First-principles data

* CaPbSe₂ in P4/mmm: PET-OMAD-S (machine-learned potential) formation energy -1.28 eV per atom
* CaMgAsCl in Pmm2: DFT (PBE) formation energy -1.26 eV per atom
* In₂Al₂NSb₃ in Pmm2: DFT (PBE) formation energy 0.02 eV per atom
* Hg₅S₂Se₂Te in Imm2: DFT (PBEsol) formation energy -0.17 eV per atom